Simulation summary

At the HISS level, C on Si's site with added H near the interface of nitrided SiO2 on the polar faces of 4H-SiC (0.7 Å into 4H-SiC from interface 1, Si face (0001) of 4H-SiC against nitrided SiO2) (remark: one site in one model; the passivant doesn't stay bonded at the defect; not checked against measurements) shows a reaction energy of defect passivation against molecular H2, with the Fermi level half the band gap above the 4H-SiC valence band edge (positive if endothermic, negative if exothermic) of -0.74 eV.
According to HISS, S on N's site with added H near the interface of Si3N4 on the polar faces of GaN (in the GaN, 3.9 Å away from interface 1 with Si3N4, gallium face (0001)) (remark: one site in one model; not checked against measurements) has a passivation reaction energy relative to H2 molecules, with the Fermi level at GaN midgap (negative if exothermic) of 0.89 eV.